According to HSE06, Mg3ZnPt6Si2 (R3m) has a theoretical Eg of 0.00 eV.